Simulation summary

formula & functional & remark & result \\
\hline
trigonal ZrTe$_{2}$(0001) covered by hexagonal Hf$_{5}$Si$_{3}$(0001) & r2SCAN+rVV10 & - & work of separation W$_{sep}$ 1.69 J/m^2; shortest interatomic distance across the interface 2.83 Å; work function difference (Hf$_{5}$Si$_{3}$ minus ZrTe$_{2}$) -1.82 eV \\
P42/mnm TiO2(100) on Pnma MgB4(101) & r2SCAN+rVV10 & - & work of separation W$_{sep}$ 1.69 J/m^2; shortest interatomic distance across the interface 1.48 Å; interface dipole potential 2.12 eV \\
P63/mmc AuSn(10-11) on I4/mcm CuAl2(110) & r2SCAN+rVV10 & - & work of separation W$_{sep}$ 1.86 J/m^2; shortest interatomic distance across the interface 2.45 Å; work function difference (AuSn minus CuAl$_{2}$) 0.0857 eV \\
GaSe on BiClTe & r2SCAN+rVV10 with HSE06 band edges & this method failed a lab check: barrier for holes & barrier height for holes going from BiClTe to GaSe 0.382 eV \\
cubic TiN(100)/cubic LiZnN(100) interface & r2SCAN+rVV10 with HSE06 band edges & this method failed a lab check: a barrier's change between two metals on one substrate & φ$_{Bn}$ 0.416 eV; φ$_{Bp}$ 1.48 eV \\
cubic SrO(100) covered by cubic CaTe(100) & r2SCAN+rVV10 & - & work of separation W$_{sep}$ 0.478 J/m^2; shortest interatomic distance across the interface 2.24 Å; interface dipole potential 1.64 eV \\
trigonal GaAsO$_{4}$(01-12) covered by cubic NiAl(110) & r2SCAN+rVV10 & - & shortest interatomic distance across the interface 1.82 Å \\
junction between CdS$_{0.5625}$Se$_{0.3125}$Te$_{0.125}$ and HgCdS (6.25% Hg) grown on InP(001) & HSE06+SOC & - & barrier height for electrons going from CdS$_{0.5625}$Se$_{0.3125}$Te$_{0.125}$ to Hg$_{0.0625}$Cd$_{0.9375}$S -0.0500 eV; barrier height for holes going from CdS$_{0.5625}$Se$_{0.3125}$Te$_{0.125}$ to Hg$_{0.0625}$Cd$_{0.9375}$S 0.543 eV; calculated band gap E$_{g}$ of CdS$_{0.5625}$Se$_{0.3125}$Te$_{0.125}$ 1.47 eV; calculated band gap E$_{g}$ of Hg$_{0.0625}$Cd$_{0.9375}$S 1.96 eV \\